Computed values

DFT (PBE) run on Ca1 O6 Pb1 Ti2 in Pmm2, orthorhombic finished: a = 3.750 Å, lattice parameter b = 7.623 Å, lattice parameter c = 4.748 Å, density = 5.370 g/cm3, average nearest-neighbour interatomic distance = 1.973 Å, mean interatomic distance between calcium and its 8 nearest neighbouring atoms = 2.529 Å
PBE+D3(BJ) run on Ge1 S2 Sb2 Te2, neutral sulfur on the tellurium site (next to 3 Sb) in a sheet, 28-atom simulation cell (remark: doubtful) finished: IP = 5.23 eV
DFT (PBE) run on Mg3 Sc1, (111) slab, roughly 8 Å in thickness, outermost Mg sites occupied by Pd finished: DOS within ~0.2 eV of E_F = 0.826 states/eV per atom
DFT (LDA) run on Se8 Sn3 Ti1 in P2/m, monoclinic, 2D sheet, 1L (remark: doubtful) finished: work function = 5.99 eV